| Formula | Case | Method | Remark | Energy of reaction per attached molecule starting from the unfunctionalised substrate and the gas (negative if downhill) [eV] | Reaction energy per unit area relative to the uncoated surface and gas-phase molecules (negative = favorable) [eV/nm²] |
|---|---|---|---|---|---|
| (100) face of bare copper | ordered monolayer of the thiol C12H26S (R-SH → RS* + ½ H2, R = dodecyl), 4.51 molecules per nm², 2 per cell | rev-vdW-DF2 | not checked against measurements; without the metal adatoms that real thiolates bind | -2.36 | -10.6 |